Computed values

Formula & Space group & System & Method & Remark & Result \\
\hline
orthorhombic Ba2LaRuS3O3 & Fmm2 & - & SevenNet-l3i5 (machine-learned potential) & doubtful: the cell and its end members may not have kept one structure & energy of mixing from Ba2LaRuO6 and Ba2LaRuS6 in the Fm-3m structure 46.08 meV/atom \\
monoclinic thallium tin sulfide (Tl2Sn2S3) & C2/c & neutral missing S atom (2-fold site), calculated in a cell of 28 atoms & hybrid DFT (HSE06) & - & calculated widest gap near the Fermi level 0.645 eV; calculated gap between filled and empty levels 0.645 eV \\
monoclinic Fr4HgAsP & P21/m & - & hybrid DFT (HSE06) & - & energy of mixing from Fr4HgP2 and Fr4HgAs2 in the R-3m structure 0.395 meV/atom \\
FrTlCl3 & Fm-3m & Sn substituting for Tl (site 1 of 2), 1 in 8 & PET-MAD-S 1.6 (machine-learned potential) & - & substitution energy -0.52 eV \\
cubic UB12 (uranium dodecaboride) & Fm-3m & (001) surface, 7.4 Å slab & HISS & doubtful: it includes the strain energy of another functional's geometry & surface energy 4.49 J/m² \\
cubic rubidium actinium osmium oxide (Rb2AcOsO6) & Fm-3m & - & PBEsol+SOC & - & density of states within about 0.4 eV of the Fermi level 0.415 states/eV per atom \\
MgMnVP2O8F2 & P-1 & neutral V interstitial, 30-atom cell & hybrid DFT (HSE06) & doubtful & calculated widest gap near the Fermi level 1.681 eV \\
monoclinic Ir2SnPb7 intermetallic & Cm & - & DFT (PBEsol) & - & energy of formation 0.01 eV per atom \\
monoclinic V2WSi5Ge & C2 & - & DFT-LDA & doubtful: it includes the strain energy of another functional's geometry & energy of mixing from V2WSi6 and V2WGe6 in the C222 structure 17.15 meV/atom \\
cubic GdNi2 intermetallic & Fd-3m & Ca atom occupying a Gd lattice site, Ca doping level: 25% & PBEsol+DMFT & - & largest lasting moment of a d shell in the paramagnet 0.070 μB; largest instantaneous moment of a d shell 1.013 μB \\
hexagonal tantalum molybdenum nitride (TaMoN2) & P-6m2 & (11-20) surface, 7.2 Å slab & DFT (PBEsol) & - & surface energy 2.85 J/m² \\
monoclinic magnesium boride (Mg2B) & C2/m & C atom occupying a B lattice site, 1 out of 18 & DFT-LDA & - & density of states within about 0.4 eV of the Fermi level 0.277 states/eV per atom \\
trigonal Ga7AlN6P2 & P3m1 & Sn atom occupying a P lattice site (next to 1 Al and 3 Ga), 1 out of 8 & DFT (PBEsol) & - & substitution energy 2.04 eV \\
Ag2Cu7 & I4/mmm & - & SOGGA & doubtful: it includes the strain energy of another functional's geometry & energy of formation 0.05 eV per atom \\
monoclinic zirconium titanium niobium nitride (ZrTi4NbN6) & P2/m & neutral missing Ti atom (site 2 of 2), calculated in a cell of 24 atoms & MS1 & - & density of states within about 0.4 eV of the Fermi level 0.340 states/eV per atom \\
IrRh2Al3 & P4/mmm & (110) surface, 8.4 Å film & hybrid DFT (HSE06) & - & density of states within about 0.2 eV of the Fermi level 0.318 states/eV per atom \\